| formula | system | method | remark | result |
|---|---|---|---|---|
| a shorted capacitor of polar (Pca21) Hf0.5Zr0.5O2 (001) on W(110) and under Mo(110) | 8 cation planes thick, ordered alloy, bcc W and bcc Mo strained to fit the film, abrupt single-domain model, polarization counted from cubic fluorite, polarized away from the top interface | r2SCAN+rVV10 | not checked against measurements | out-of-plane zero-field polarization of the structure in the film's middle (counted from cubic fluorite) 57.8 μC/cm²; out-of-plane strain in the film's middle (relative to the bulk at the same in-plane lattice) -0.2 %; mean out-of-plane polar cation-anion offset in the bulk 0.29 Å |
| (001)-oriented polar orthorhombic Hf0.5Zr0.5O2 (space group Pca2_1) between short-circuited (110)-oriented tungsten electrodes | 8 cation planes thick, ordered alloy, bcc W strained to fit the film, single domain, polarization counted from cubic fluorite, with Si in place of all the outermost cations at its top interface, polarized away from the top interface | r2SCAN+rVV10 | not checked against measurements; an interface reacted | out-of-plane zero-field polarization of the structure in the film's middle (counted from cubic fluorite) 56.0 μC/cm²; electric displacement field in the film's middle 56.8 μC/cm²; out-of-plane strain in the film's middle (relative to the bulk at the same in-plane lattice) -0.2 % |
| ferroelectric t-KNbO3(001) (P4mm) between (001)-oriented platinum plates with no voltage across them | 17 cation planes thick, ending in KO, fcc Pt strained to fit the film, abrupt single-domain model | r2SCAN+rVV10 | not checked against measurements | out-of-plane zero-field polarization of the structure in the film's middle 27.4 μC/cm²; electric displacement field in the film's middle 26.2 μC/cm²; out-of-plane strain in the film's middle (relative to the bulk at the same in-plane lattice) -0.8 %; mean out-of-plane polar cation-anion offset in the bulk 0.14 Å |
| (001)-oriented polar orthorhombic Hf0.5Zr0.5O2 (space group Pca2_1) between short-circuited (110)-oriented molybdenum electrodes | 10 cation planes thick, ordered alloy, bcc Mo strained to fit the film, abrupt single-domain model, polarization counted from cubic fluorite | r2SCAN+rVV10 | not checked against measurements | out-of-plane zero-field polarization of the structure in the film's middle (counted from cubic fluorite) 53.8 μC/cm²; electric displacement field in the film's middle 53.4 μC/cm²; out-of-plane strain in the film's middle (relative to the bulk at the same in-plane lattice) 0.0 %; mean out-of-plane polar cation-anion offset in the bulk 0.29 Å |
| tetragonal P4mm PbTiO3(001) slab between two Ir-terminated IrAl(001) contacts held at the same potential | 17 cation planes thick, ending in PbO, CsCl-type IrAl strained to fit the film, abrupt single-domain model | r2SCAN+rVV10 | not checked against measurements; the electrode is strained by up to 8.3% | out-of-plane zero-field polarization of the structure in the film's middle 92.1 μC/cm²; out-of-plane strain in the film's middle (relative to the bulk at the same in-plane lattice) 0.2 % |
| wurtzite GaN(0001) capacitor with short-circuited Ni(111) electrodes | 8 cation planes thick, fcc Ni strained to fit the film, abrupt single-domain model | r2SCAN+rVV10 | not checked against measurements | out-of-plane zero-field polarization of the structure in the film's middle (counted from the layered hexagonal structure) 135.3 μC/cm²; electric displacement field in the film's middle 136.8 μC/cm²; out-of-plane strain in the film's middle (relative to the bulk at the same in-plane lattice) 0.1 %; mean out-of-plane polar cation-anion offset in the bulk 0.64 Å |
| shorted capacitor of monoclinic (P21/c) HfO2 (001) between Ti-ended TiN(111) electrodes | 8 cation planes thick, clamped to the polar phase's lattice, twofold axis a along the polar phase's long axis, rock-salt TiN strained to fit the film, abrupt single-domain model | r2SCAN+rVV10 | not checked against measurements | out-of-plane zero-field polarization of the structure in the film's middle (counted from cubic fluorite) 0.8 μC/cm²; electric displacement field in the film's middle 0.8 μC/cm²; out-of-plane strain in the film's middle (relative to the bulk at the same in-plane lattice) 0.7 % |
| ferroelectric t-PbTiO3(001) (P4mm) between (001)-oriented palladium plates with no voltage across them | 17 cation planes thick, ending in PbO, fcc Pd strained to fit the film, abrupt single-domain model | r2SCAN+rVV10 | not checked against measurements | out-of-plane zero-field polarization of the structure in the film's middle 81.8 μC/cm²; electric displacement field in the film's middle 80.4 μC/cm²; out-of-plane strain in the film's middle (relative to the bulk at the same in-plane lattice) -1.2 %; mean out-of-plane polar cation-anion offset in the bulk 0.41 Å |
| a shorted capacitor of tetragonal (P4mm) BaTiO3 (001) between Co-ended CoAl(001) electrodes | 17 cation planes thick, ending in BaO, CsCl-type CoAl strained to fit the film, abrupt single-domain model | r2SCAN+rVV10 | not checked against measurements; carriers spilled into the film in r2SCAN+rVV10, so barriers and fields reflect a pinned band edge, not the interface | out-of-plane zero-field polarization of the structure in the film's middle 25.9 μC/cm² |
| tetragonal (P4mm) PbTiO3(001) sandwiched between SrO-terminated SrNbO3(001) electrodes under short-circuit conditions | 17 cation planes thick, ending in TiO2, cubic perovskite SrNbO3 strained to fit the film, abrupt single-domain model | r2SCAN+rVV10 | not checked against measurements; carriers spilled into the film in r2SCAN+rVV10, so barriers and fields reflect a pinned band edge, not the interface | out-of-plane zero-field polarization of the structure in the film's middle 75.7 μC/cm² |
| short-circuited capacitor of tetragonal P4mm KNbO3(001) with VN(001) electrodes | 17 cation planes thick, ending in KO, rock-salt VN strained to fit the film, abrupt single-domain model, polarity named as it started | r2SCAN+rVV10 | not checked against measurements; the film lost most of its polarization as it relaxed; carriers spilled into the film in r2SCAN+rVV10, so barriers and fields reflect a pinned band edge, not the interface | out-of-plane zero-field polarization of the structure in the film's middle 4.9 μC/cm² |
| a shorted capacitor of polar (Pca21) ZrO2 (001) between Re(0001) electrodes | 8 cation planes thick, hcp Re strained to fit the film, abrupt single-domain model, polarization counted from cubic fluorite | r2SCAN+rVV10 | not checked against measurements; the electrode is strained by up to 6.0% | out-of-plane zero-field polarization of the structure in the film's middle (counted from cubic fluorite) 62.1 μC/cm²; electric displacement field in the film's middle 63.7 μC/cm²; out-of-plane strain in the film's middle (relative to the bulk at the same in-plane lattice) -0.4 % |